{"formula": "CdSnZnO3 (cadmium tin zinc oxide)", "sg": "Pmm2", "xc": "GGA-PBE", "effective mass of electrons [m₀]": 0.40}
{"formula": "TiO2 (titanium oxide)", "sg": "P2_1/c", "case": "in the ZrO2 lattice", "xc": "PW91+U", "effective mass of electrons [m₀]": 1.51, "measured": "unstrained TiO2 (anatase, I41/amd): electron mass 1 m_e (smallest effective mass, slightly oxygen-deficient)"}
{"formula": "Pb2O3 (lead oxide)", "sg": "Cmcm", "case": "+2% [100] uniaxial strain, lateral dimensions fixed", "xc": "GGA-PBEsol", "effective mass of electrons [m₀]": 0.49}
{"formula": "Cs2LiInCl6 (cesium lithium indium chloride)", "sg": "R-3m", "case": "(0001) biaxial strain, ε_∥ = +1.6%, ε_⊥ = 0", "xc": "r²SCAN", "effective mass of electrons [m₀]": 0.84}
{"formula": "CsAlBrF2", "sg": "Imm2", "xc": "PBEsol+D3(BJ)", "effective mass of electrons [m₀]": 1.52}
{"formula": "GeSn5N8", "sg": "F-43m", "case": "-3% uniaxial strain parallel to [001]", "xc": "r²SCAN", "effective mass of electrons [m₀]": 0.13}
{"formula": "Pb3Hf2SnO9", "sg": "Cm", "xc": "SCAN", "remark": "doubtful", "effective mass of electrons [m₀]": 0.36}
{"formula": "GeSi3O8", "sg": "C2/m", "case": "+2% biaxial strain in the (100) plane", "xc": "GGA-PBEsol", "effective mass of electrons [m₀]": 0.41}
{"formula": "La4Y2O9", "sg": "C2/m", "case": "at 10 GPa", "xc": "r²SCAN", "effective mass of electrons [m₀]": 1.13}
{"formula": "KAuS (potassium gold sulfide)", "sg": "Cmcm", "case": "-0.8% uniaxial strain parallel to [001]", "xc": "AM05", "effective mass of electrons [m₀]": 0.50}
{"formula": "NaBiSSe", "sg": "I41md", "case": "-0.5% biaxial strain in the (110) plane", "xc": "GGA-PBEsol", "remark": "doubtful: the k-points may have missed a band edge, or a crossing of bands", "effective mass of electrons [m₀]": 0.13}
{"formula": "Pb4Sn2P2O13", "sg": "Imm2", "case": "in the Pb4Sn2Sb2O13 lattice", "xc": "GGA-PBE", "effective mass of electrons [m₀]": 0.48}
{"formula": "Ca3AsCl3", "sg": "Pm-3m", "xc": "r²SCAN", "effective mass of electrons [m₀]": 0.46}
{"formula": "polar orthorhombic HfO2", "sg": "Pca2_1", "case": "(001) biaxial strain, ε_∥ = +2.4%, ε_⊥ = 0", "xc": "GGA-PBEsol", "effective mass of electrons [m₀]": 1.86}
{"formula": "clinopyroxene MgGeO3", "sg": "C2/c", "case": "+3.6% [001] uniaxial strain, lateral dimensions fixed", "xc": "GGA-PBEsol", "effective mass of electrons [m₀]": 0.34}
{"formula": "La2MnSiO6", "sg": "P-1", "xc": "GGA-PBE", "remark": "not the ground state; doubtful", "effective mass of electrons [m₀]": 2.14}